DFT results

- (010) AgW surface [Cmme, no. 67], 8.9 Å film: r2SCAN+D3(BJ)-ATM density of electronic states g(E) within roughly 0.2 eV on either side of the Fermi level 0.470 states/eV per atom
- 1T-TiTe2 [P-3m1], Ge substituting for Te, 1 in 18: PET-OMat-S (machine-learned potential) (remark: doubtful: it includes the strain energy of another functional's geometry) substitution energy 1.86 eV
- W3ReS2Se6 [Pm], V substituting for W (site 2 of 3), 1 in 6: r2SCAN+D3(BJ) unit cell dimension a 5.646 Å, b-axis lattice constant 3.269 Å, cell parameter along the c axis 12.58 Å, mean dopant–neighbour distance over the 6 closest atoms 2.426 Å, volume change per atom -2.096 %
- HfS2Br2 [C2/m], sheet, 2 layers: r2SCAN+D3(BJ) ionization potential (IP) 6.29 eV
- As<sub>5</sub>BiY<sub>6</sub> [C2/m, no. 12]: r2SCAN+SOC density of electronic states g(E) within roughly 0.4 eV on either side of the Fermi level 0.114 states/eV per atom
- (010) Cl<sub>3</sub>CsK<sub>2</sub> surface [Immm, no. 71], 6.6 Å film: HSE06 mean nearest-neighbor separation 3.192 Å, separation of the film's two opposite outermost atomic planes 3.915 Å, minimum distance between any two atoms 3.132 Å
- NiAl2, (100) film, about 8 Å thick ({100} on the underlying tetragonal axes), with In for the outermost Al: HLE17 work function 4.83 eV
- SrPdIn [Pnma], (001) surface, 12.7 Å film: r2SCAN density of electronic states g(E) within roughly 0.2 eV on either side of the Fermi level 0.601 states/eV per atom
- ordered Mg<sub>0.5</sub>Cd<sub>0.5</sub>S<sub>0.5</sub>Se<sub>0.5</sub> [Pm, no. 6], point defect Br<sub>S</sub> (next to 3 Cd and 1 Mg), 1 in 8: r2SCAN+D4 substitution energy 1.39 eV
- AlBa<sub>2</sub>Ge<sub>4</sub>Mg<sub>3</sub> [P-4m2, no. 115], point defect As<sub>Ge</sub> (site 1 of 3), 25% As: r2SCAN unit cell dimension a 4.755 Å, cell parameter along the c axis 10.77 Å, mean dopant–neighbour distance over the 4 closest atoms 2.695 Å, volume change per atom 0.727 %
- Nb<sub>5</sub>Si<sub>6</sub>Ti<sub>5</sub> [Cm, no. 8], point defect V<sub>Si</sub><sup>0</sup> (site 2 of 4), 48-atom cell, from the pure elements: LDA (remark: doubtful: it includes the strain energy of another functional's geometry) E<sub>f</sub> 4.01 eV
- Ga2Al2N3As [P1], Ge substituting for As (next to 1 Al and 3 Ga), 1 in 4: PBEsol substitution energy 0.61 eV
- (010) ordered Cd<sub>0.8</sub>Zn<sub>0.2</sub>S<sub>0.8</sub>Se<sub>0.2</sub> surface [Imm2, no. 44], 6.1 Å film: HSE06 mean nearest-neighbor separation 2.457 Å, separation of the film's two opposite outermost atomic planes 4.648 Å, minimum distance between any two atoms 2.320 Å
- Ti6Pb2O [P-3m1]: PBEsol+DMFT largest screened d-shell local moment in the paramagnetic phase 0.310 Bohr magnetons, max. instantaneous d moment 1.676 Bohr magnetons, quasiparticle mass renormalization 1.377
- Au<sub>4</sub>In<sub>2</sub>SbSn [I4/mmm, no. 139], point defect Ga<sub>Sn</sub>, 1 in 4: r2SCAN unit cell dimension a 5.637 Å, cell parameter along the c axis 11.44 Å, mean dopant–neighbour distance over the 6 closest atoms 2.702 Å, volume change per atom -1.139 %
- (100) AgAlZr surface [Cmcm, no. 63], 9.3 Å film: HISS density of electronic states g(E) within roughly 0.2 eV on either side of the Fermi level 0.379 states/eV per atom
- InP: revTPSS computed max. energy gap near E<sub>F</sub> 0.702 eV, computed energy separation between the highest filled and lowest empty states 0.702 eV [observed: band gap 1.42 eV (zincblende, direct)]
- AlO<sub>3</sub>Y [Pnma, no. 62], point defect H<sub>O</sub> (5-fold site), 4.17% H: PBEsol net spin magnetic moment per cell 1 Bohr magnetons, largest local magnetic moment (spin contribution) 0.112 Bohr magnetons
- Al<sub>2</sub>Ir<sub>2</sub>La, film with its surfaces parallel to the (100) planes, about 8 Å thick (on the ordered crystal's own axes), with Ga for the outermost Al: HSE06 density of electronic states g(E) within roughly 0.2 eV on either side of the Fermi level 0.433 states/eV per atom
- ordered CdS<sub>0.8</sub>Se<sub>0.2</sub> [I-4, no. 82]: HSE06 computed E<sub>g</sub> 1.97 eV
- Bi<sub>2</sub>Cs<sub>2</sub>O<sub>5</sub> [P1, no. 1]: DD-r2SCANH computed E<sub>g</sub> 2.98 eV
- (001) ordered In<sub>0.5</sub>GaAl<sub>0.5</sub>S<sub>3</sub> surface [C2/c, no. 15], 9.3 Å film: SevenNet-l3i5+D3(BJ) (machine-learned potential) surface energy 0.64 J/m^2
- ordered LaPd<sub>2</sub>Ga<sub>1.5</sub>Al<sub>0.5</sub> [C222, no. 21], point defect Ni<sub>Pd</sub> (site 1 of 3), 1 in 12: r2SCAN unit cell dimension a 6.036 Å, b-axis lattice constant 6.418 Å, cell parameter along the c axis 10.04 Å, mean dopant–neighbour distance over the 4 closest atoms 2.403 Å, volume change per atom -0.857 %
- Ir2Rh3Pt2 [C2/m]: PET-OMAD-S (machine-learned potential) θ<sub>D</sub>^el 421.5 K
- NO<sub>3</sub>SbSr<sub>2</sub> [Cmcm, no. 63]: PBEsol enthalpy of formation -1.87 eV per atom
- Se<sub>2</sub>TeY<sub>2</sub> [Immm, no. 71], point defect I<sub>Te</sub>, 1 in 7: HSE06 substitution energy 0.74 eV
- (11-20) InSbSn surface [P3m1, no. 156], 4.3 Å film: rMS-RPBEl density of electronic states g(E) within roughly 0.2 eV on either side of the Fermi level 0.305 states/eV per atom
- ordered AlP<sub>0.2</sub>As<sub>0.2</sub>Sb<sub>0.6</sub> [R3m, no. 160], point defect V<sub>Al</sub><sup>0</sup> (next to 4 Sb), 40-atom cell, from the pure elements: PET-MAD-S 1.6 (machine-learned potential) E<sub>f</sub> 2.53 eV
- Au<sub>2</sub>SSe<sub>3</sub>SnSr [P1, no. 1]: PBEsol (remark: doubtful: the cell and its end members may not have kept one structure) alloy formation enthalpy from the I222 parent compounds SrAu<sub>2</sub>SnSe<sub>4</sub> and SrAu<sub>2</sub>SnS<sub>4</sub> 1.323 meV per atom
- Sr4Nb3O10 [I4/mmm], neutral Sr vacancy (12-fold site), 34-atom cell, from the pure elements: r2SCAN E<sub>f</sub> 2.19 eV
- LiLa2SbO6 [P21/c], (010) surface, 5.7 Å film: PBEsol computed E<sub>g</sub> 2.27 eV
- Co<sub>2</sub>Ga<sub>4</sub>Hf<sub>3</sub> [P3, no. 143], point defect V<sub>Co</sub><sup>0</sup> (next to 3 Ga and 6 Hf), 27-atom cell: r2SCAN mean outward relaxation of the nearest neighbours around the defect 0.015 Å, maximum change in position of a host atom 0.125 Å